orthorhombic MgTeO4 (Cmmm, orthorhombic) was studied in DFT (r2SCAN) (remark: without LO-TO splitting), where its highest zone-center phonon equals 789 cm⁻¹. Free carriers (electrons) in monoclinic BaAs2F8 (C2/m, monoclinic) was studied in HSE06 + SOC, where its Seebeck coefficient at 300 K (doping 1e+18 per cm³) equals -629 μV/K, its Seebeck coefficient at 300 K (doping 1e+19 per cm³) equals -431 μV/K, its Seebeck coefficient at 300 K (doping 1e+20 per cm³) equals -239 μV/K and its Seebeck coefficient at 300 K (doping 1e+21 per cm³) equals -77 μV/K. orthorhombic RuSb (Pnma, orthorhombic) was studied in DFT (r2SCAN), where its mean on site force constant (Ru) equals 158 N/m and its mean on site force constant (Sb) equals 177 N/m. Within r2SCAN and r2SCAN+rVV10, tetragonal BeCdSn2As4 (I-42m, tetragonal) is found to have a highest polar longitudinal frequency of 498 cm-1. Zn2MnPd2O8 (C2/m) was studied in DFT (r2SCAN) (remark: without LO-TO splitting), where its highest zone-center phonon equals 678 cm⁻¹. Within DFT (r2SCAN), 6H-zinc selenide (remark: signs depend on the cell's orientation) is found to have a Pockels coefficient (r33) of -2.79 pm/V, a Pockels coefficient (r13) of 1.35 pm/V and a Pockels coefficient (r51) of 1.34 pm/V. Sr2Ag2TeSF2 (P4mm) was studied in DFT (r2SCAN), where its electron Frohlich coupling equals 1.73, its electron polaron binding equals 47 meV, its electron polaron mass equals 0.46 m_e and its mean longitudinal polar phonon equals 27 meV. tetragonal LiTl2CuSe4 (I-4, tetragonal) was studied in r2SCAN+rVV10, where its mean phonon frequency equals 146 cm-1, its Debye temperature of the mean phonon frequency equals 280 K, its widest phonon gap equals 147 cm-1, its zero point energy equals 27.2 meV/atom and its isochoric specific heat at 298 K equals 0.237 J/(g K). Valence-band holes in orthorhombic Ba2Ta2O7 (Imma, orthorhombic) was studied in HSE06 + SOC, where its Seebeck coefficient at 300 K (doping 1e+18 per cm³) equals 667 μV/K, its Seebeck coefficient at 300 K (doping 1e+19 per cm³) equals 469 μV/K, its Seebeck coefficient at 300 K (doping 1e+20 per cm³) equals 276 μV/K and its Seebeck coefficient at 300 K (doping 1e+21 per cm³) equals 103 μV/K. monoclinic Na2Si2O5 (sodium disilicate) (P21/c, monoclinic) (temp. 300 K) was studied in DFT (r2SCAN), where its frequency below which heat is carried (50%) equals 66 cm-1 and its frequency below which heat is carried (90%) equals 412 cm-1. Within DFT (r2SCAN), YScO2S (P4mm) (at 300 K) is found to have a lattice thermal conductivity within one 100 nm grain (a) of 11 W/(m K), a lattice thermal conductivity within one 100 nm grain (b) of 11 W/(m K) and a lattice thermal conductivity within one 100 nm grain (c) of 4.5 W/(m K). Within r2SCAN+U, monoclinic Ba2MnO3 (C2/c, monoclinic) is found to have a highest phonon frequency of 606 cm-1, a highest longitudinal phonon frequency at gamma of 606 cm-1, a mean phonon frequency of 221 cm-1, a Debye temperature of the mean phonon frequency of 424 K, a widest phonon gap of 71 cm-1 and a zero point energy of 41.1 meV/atom.